{"compound": "Ta5W4Cr", "space_group": "P4/mmm", "method": "r²SCAN", "colour CIELAB (L*)": 75, "colour CIELAB (a*)": 3, "colour CIELAB (b*)": -1, "colour CIELAB (C*)": 3}
{"compound": "Fe-Pd-Au compound FePdAu2", "space_group": "P4/mmm", "method": "r²SCAN", "colour CIELAB (L*)": 81, "colour CIELAB (a*)": 2, "colour CIELAB (b*)": -1, "colour CIELAB (C*)": 3}
{"compound": "Ta-Al compound Ta6Al7", "space_group": "R-3m", "method": "r²SCAN", "colour CIELAB (L*)": 79, "colour CIELAB (a*)": 0.00, "colour CIELAB (b*)": 2, "colour CIELAB (C*)": 2}
{"compound": "Sc3Ru2Cu", "space_group": "Cmmm", "method": "r²SCAN", "colour CIELAB (L*)": 73, "colour CIELAB (a*)": 1, "colour CIELAB (b*)": 4, "colour CIELAB (C*)": 4}
{"compound": "Zr-Pt-Ga compound ZrPtGa5", "space_group": "P4/mmm", "method": "r²SCAN", "colour CIELAB (L*)": 80, "colour CIELAB (a*)": 4, "colour CIELAB (b*)": 1, "colour CIELAB (C*)": 4}
{"compound": "Ti4MoCo5", "space_group": "P4/mmm", "method": "r²SCAN", "colour CIELAB (L*)": 76, "colour CIELAB (a*)": 2, "colour CIELAB (b*)": -4, "colour CIELAB (C*)": 4}
{"compound": "Ca-Ag-In compound Ca2Ag6In", "space_group": "P-3m1", "method": "r²SCAN", "colour CIELAB (L*)": 91, "colour CIELAB (a*)": -1, "colour CIELAB (b*)": 1, "colour CIELAB (C*)": 1}
{"compound": "Zr2Au", "space_group": "C2/m", "method": "r²SCAN", "colour CIELAB (L*)": 79, "colour CIELAB (a*)": 1, "colour CIELAB (b*)": 2, "colour CIELAB (C*)": 2}